Relaxed structures from a DFT study of interstitial H in GaP (F-43m)

They can include metastable forms, forms that only their symmetry keeps from distorting, and reference structures, such as a clean host or a free molecule. Many lattices were held, and may come from another functional. Learned potentials proposed many of the starting structures, and made any amorphous part.

A supercell with the defect (32 Ga, 1 H and 32 P atoms, charge +1), relaxed in r2SCAN:
65
Lattice="0 0 10.9039 0 10.9039 0 -10.9039 0 0" pbc="T T T"
Ga -10.883 0 0.02
Ga -5.458 5.477 0.018
H -3.484 1.977 0.742
P -9.523 1.363 1.363
P -6.815 4.09 1.36
P -1.313 4.134 1.384
P -9.53 6.821 1.375
P -4.087 6.83 1.361
P -6.846 9.508 1.377
P -1.356 9.537 1.361
P -4.285 1.153 1.572
Ga -10.883 2.705 2.726
Ga -8.178 5.45 2.73
Ga -2.746 5.472 2.724
Ga -5.462 8.167 2.734
Ga 0 8.174 2.731
Ga -8.191 10.893 2.737
Ga -5.527 2.756 2.797
Ga -2.684 10.83 2.799
P -6.846 1.349 4.121
P -1.356 1.364 4.093
P -9.542 4.087 4.088
P -4.086 4.09 4.088
P -6.82 6.807 4.095
P -1.365 6.812 4.088
P -9.548 9.533 4.097
P -4.101 9.512 4.117
Ga -2.723 2.731 5.446
Ga -10.9 5.458 5.444
Ga -8.191 2.73 5.462
Ga -5.456 5.451 5.45
Ga -8.181 8.175 5.455
Ga -2.721 8.169 5.461
Ga -5.461 10.896 5.462
Ga 0 10.899 5.456
P -9.53 1.351 6.809
P -4.087 1.365 6.8
P -6.815 4.088 6.815
P -1.356 4.092 6.805
P -9.541 6.815 6.815
P -4.101 6.825 6.805
P -6.819 9.535 6.822
P -1.365 9.542 6.818
Ga -10.861 2.739 8.136
Ga -2.711 5.496 8.134
Ga -2.746 0.002 8.158
Ga -5.457 2.707 8.153
Ga -8.172 5.459 8.171
Ga -10.9 8.186 8.172
Ga -5.455 8.18 8.179
Ga -8.177 10.9 8.18
P -1.313 1.342 9.496
P -6.814 1.366 9.54
P -9.529 4.094 9.535
P -4.12 4.141 9.489
P -6.815 6.815 9.541
P -1.356 6.824 9.538
P -9.542 9.542 9.542
P -4.086 9.542 9.54
Ga -2.402 3.063 10.567
Ga -8.175 2.731 10.898
Ga -10.861 5.493 10.891
Ga -8.191 8.168 10.9
Ga -2.723 8.184 10.898
Ga -5.527 10.832 10.875

A supercell with the defect (32 Ga, 1 H and 32 P atoms, charge +1), relaxed in HSE06:
65
Lattice="0 0 10.9039 0 10.9039 0 -10.9039 0 0" pbc="T T T"
Ga -5.457 5.476 0.019
Ga -10.883 10.903 0.021
H -3.491 1.976 0.746
P -9.524 1.363 1.363
P -6.815 4.089 1.36
P -1.312 4.135 1.385
P -9.53 6.821 1.374
P -4.087 6.83 1.361
P -6.846 9.508 1.377
P -1.358 9.537 1.361
P -4.287 1.154 1.572
Ga -10.882 2.704 2.727
Ga -8.177 5.449 2.73
Ga -2.746 5.472 2.725
Ga -5.461 8.167 2.734
Ga 0 8.174 2.731
Ga -8.19 10.893 2.737
Ga -5.527 2.755 2.8
Ga -2.684 10.829 2.801
P -6.846 1.349 4.121
P -1.357 1.365 4.093
P -9.542 4.087 4.088
P -4.086 4.09 4.088
P -6.82 6.808 4.094
P -1.365 6.812 4.088
P -9.548 9.533 4.096
P -4.102 9.513 4.117
Ga -2.723 2.731 5.447
Ga -10.899 5.457 5.446
Ga -8.189 2.73 5.462
Ga -5.455 5.451 5.45
Ga -8.18 8.175 5.455
Ga -2.72 8.169 5.46
Ga -5.461 10.896 5.463
Ga 0.001 10.899 5.456
P -9.53 1.351 6.808
P -4.087 1.365 6.8
P -6.814 4.089 6.815
P -1.358 4.093 6.806
P -9.541 6.815 6.815
P -4.102 6.827 6.803
P -6.819 9.535 6.822
P -1.365 9.542 6.818
Ga -10.862 2.738 8.135
Ga -2.714 5.497 8.132
Ga -2.746 0.001 8.158
Ga -5.457 2.707 8.154
Ga -8.172 5.458 8.171
Ga -10.899 8.184 8.173
Ga -5.455 8.179 8.179
Ga -8.177 10.9 8.18
P -1.312 1.341 9.494
P -6.814 1.366 9.54
P -9.531 4.094 9.535
P -4.119 4.142 9.488
P -6.814 6.815 9.541
P -1.358 6.823 9.537
P -9.542 9.542 9.543
P -4.086 9.542 9.54
Ga -2.391 3.071 10.559
Ga -8.175 2.731 10.899
Ga -10.861 5.494 10.892
Ga -8.19 8.167 10.9
Ga -2.723 8.182 10.899
Ga -5.527 10.83 10.875

A supercell with the defect (32 Ga, 1 H and 32 P atoms, charge +1), relaxed in PBEsol:
65
Lattice="0 0 10.9039 0 10.9039 0 -10.9039 0 0" pbc="T T T"
Ga -10.882 -0.001 0.021
Ga -5.458 5.478 0.018
H -3.493 1.986 0.736
P -9.522 1.363 1.363
P -6.814 4.089 1.36
P -1.311 4.135 1.387
P -9.53 6.819 1.375
P -4.087 6.831 1.361
P -6.849 9.506 1.377
P -1.352 9.532 1.361
P -4.291 1.142 1.584
Ga -10.882 2.705 2.727
Ga -8.176 5.449 2.729
Ga -2.746 5.472 2.724
Ga -10.902 8.172 2.732
Ga -5.461 8.168 2.733
Ga -8.191 10.893 2.737
Ga -5.528 2.753 2.799
Ga -2.676 10.829 2.8
P -6.849 1.349 4.123
P -1.352 1.365 4.097
P -9.541 4.088 4.088
P -4.085 4.089 4.088
P -6.819 6.808 4.094
P -1.366 6.812 4.089
P -9.547 9.532 4.098
P -4.101 9.514 4.116
Ga -2.723 2.731 5.447
Ga -10.9 5.457 5.445
Ga -5.455 5.45 5.449
Ga -8.192 2.73 5.463
Ga -8.18 8.174 5.455
Ga -2.721 8.17 5.46
Ga -10.902 10.897 5.458
Ga -5.461 10.897 5.461
P -9.53 1.351 6.811
P -4.087 1.365 6.799
P -6.815 4.089 6.814
P -1.357 4.092 6.805
P -9.541 6.815 6.815
P -4.103 6.828 6.802
P -6.819 9.535 6.821
P -1.366 9.541 6.818
Ga -10.863 2.739 8.138
Ga -2.711 5.498 8.132
Ga -2.746 0.002 8.158
Ga -5.458 2.707 8.152
Ga -8.173 5.459 8.171
Ga -10.9 8.185 8.172
Ga -5.455 8.181 8.179
Ga -8.176 10.9 8.18
P -1.311 1.339 9.495
P -6.814 1.366 9.541
P -9.53 4.094 9.535
P -4.124 4.146 9.484
P -6.815 6.816 9.54
P -1.357 6.824 9.537
P -9.541 9.542 9.542
P -4.085 9.542 9.541
Ga -2.397 3.072 10.558
Ga -8.176 2.731 10.898
Ga -10.863 5.492 10.891
Ga -8.192 8.166 10.9
Ga -2.723 8.183 10.898
Ga -5.528 10.83 10.877

A supercell with the defect (32 Ga, 1 H and 32 P atoms, charge +1), relaxed in RPBE:
65
Lattice="0 0 10.9039 0 10.9039 0 -10.9039 0 0" pbc="T T T"
Ga -10.882 -0.001 0.022
Ga -5.459 5.478 0.02
H -3.489 1.985 0.736
P -9.522 1.363 1.363
P -6.814 4.089 1.359
P -1.313 4.133 1.39
P -9.529 6.821 1.375
P -4.087 6.831 1.361
P -6.846 9.508 1.377
P -1.352 9.532 1.36
P -4.282 1.151 1.574
Ga -10.882 2.704 2.727
Ga -8.177 5.449 2.729
Ga -2.747 5.472 2.724
Ga -10.902 8.172 2.733
Ga -5.461 8.169 2.734
Ga -8.189 10.893 2.737
Ga -5.525 2.756 2.797
Ga -2.675 10.831 2.799
P -6.845 1.349 4.121
P -1.352 1.365 4.097
P -9.543 4.088 4.088
P -4.085 4.089 4.088
P -6.819 6.808 4.095
P -1.365 6.811 4.089
P -9.547 9.532 4.098
P -4.101 9.515 4.115
Ga -2.722 2.732 5.447
Ga -10.902 5.456 5.447
Ga -5.456 5.45 5.449
Ga -8.19 2.731 5.461
Ga -8.18 8.174 5.456
Ga -2.72 8.171 5.459
Ga -10.902 10.897 5.458
Ga -5.461 10.896 5.461
P -9.528 1.351 6.809
P -4.087 1.365 6.799
P -6.815 4.089 6.815
P -1.359 4.092 6.81
P -9.542 6.814 6.816
P -4.104 6.829 6.801
P -6.819 9.535 6.822
P -1.365 9.541 6.819
Ga -10.863 2.736 8.137
Ga -2.717 5.497 8.132
Ga -2.747 0.002 8.158
Ga -5.459 2.706 8.152
Ga -8.174 5.458 8.172
Ga -10.902 8.183 8.174
Ga -5.456 8.181 8.18
Ga -8.177 10.9 8.18
P -1.313 1.336 9.496
P -6.814 1.366 9.541
P -9.532 4.093 9.537
P -4.128 4.144 9.486
P -6.815 6.815 9.54
P -1.36 6.82 9.538
P -9.543 9.541 9.542
P -4.085 9.542 9.541
Ga -2.394 3.074 10.555
Ga -8.176 2.732 10.898
Ga -10.864 5.492 10.894
Ga -8.191 8.168 10.898
Ga -2.722 8.182 10.898
Ga -5.526 10.832 10.874
